Calculated properties

Compound, Symmetry, Theory, Cell volume per atom [A^3/atom]
tetragonal MnPtBeGa, I-4m2, r2SCAN meta-GGA, 13.0